First-principles data

crystal; space group; case; functional; r_min(W–P), charge state q = +2 [Å]; off-center displacement of W (charge state +2) [Å]; r_min(W–P), charge state q = 0 [Å]; off-center displacement of W (charge state 0) [Å]; r_min(W–P), charge state q = -1 [Å]; off-center displacement of W (charge state -1) [Å]
GaAl3P4; P-43m; W on Al's site, an ordered alloy; DD-RSH-CAM; 2.33; 0.02; 2.36; 0.01; 2.34; 0.01